Task: estimate the optB88-vdW result for CaLi₄P₂ (space group R3̄m, #166).
Answer: volume 16.8 Å³ per atom

Q: What does HISS give for TiMo₂Se₆ (space group C2/m, #12) (remark: doubtful)?
A: The D(E) averaged from about 0.2 eV below to about 0.2 eV above EF is 0.119 states/eV per atom.

Task: estimate the r2SCAN result for VTaCSi (space group P3̄m1, #164).
Answer: D(E) averaged from about 0.2 eV below to about 0.2 eV above EF 0.390 states/eV per atom

Task: estimate the PBEsol+DMFT result for TiSiC₂ (space group P3m1, #156).
Answer: largest local d moment surviving at long times in the paramagnet 0.000 μ_B and max. d-shell μ_inst 1.461 μ_B

Task: estimate the LDA result for InV₂HfC (space group P4/mmm, #123).
Answer: D(E) averaged from about 0.4 eV below to about 0.4 eV above EF 0.902 states/eV per atom

Q: What does PET-OMat-S (machine-learned potential) give for Ga4Te3Se3 (space group P1)?
A: The speed of sound (shear waves, polycrystal) is 1.813 km s⁻¹ and the Debye temperature from elastic constants is 191.8 K.

Task: estimate the Stillinger-Weber (force field) result for Zn₄SeS₂Te (space group I4̄, #82) (under biaxial strain of +2% in the (100) plane).
Answer: E_strain 6.209 meV atom⁻¹ and mean in-plane stress σ∥ (positive = tensile) 2.139 GPa

Q: What does r2SCAN give for BiSnCu₄ (space group F4̄3m, #216)?
A: The crystallographic density Dx is 9.935 g cm⁻³, the mean nearest-neighbor separation is 2.724 Å, the lattice parameter a is 7.300 Å and the average Cu-site bond length (6 nearest neighbors) is 2.581 Å.

Q: What does HSE06 give for Mo2N (space group P-31m) (remark: doubtful)?
A: The D(E) averaged from about 0.2 eV below to about 0.2 eV above EF is 0.449 states/eV per atom.

Task: estimate the PET-OMAD-S (machine-learned potential) result for Au₈WTa (space group Cmmm, #65).
Answer: formation energy from the elements 0.01 eV atom⁻¹

Q: What does r²SCAN+D3(BJ) give for 1T-tin diselenide (under biaxial strain of +3% in the (0001) plane)?
A: The lowest zone-center optical phonon frequency (negative if imaginary) is 125.1 cm⁻¹.

Q: What does r2SCAN give for TlBiF₆ (space group R3̄, #148) ((101̄0) in-plane biaxial strain of +2.4%, no out-of-plane cell relaxation)?
A: The lowest zone-center optical phonon frequency (negative if imaginary) is 62.13 cm⁻¹, the mean high-frequency relative permittivity is 2.869 and the orientationally averaged refractive index in the long-wavelength limit is 1.694.

Q: What does PET-OMat-S (machine-learned potential) give for TiTlAuAg₂S₄ (space group P4̄2m, #111)?
A: The Debye temperature from elastic constants is 128.8 K.

Task: estimate the PBEsol result for Al₂GaZnIr₂Ti₃ (space group Amm2, #38).
Answer: K0 168 GPa

Task: estimate the r2SCAN result for Sn₅C₃ (space group R3m, #160).
Answer: volume 20.6 Å³ per atom

Q: What does HSE06 give for InCdAgSe₃ (space group Cm, #8)?
A: The calculated E_gap is 0.75 eV.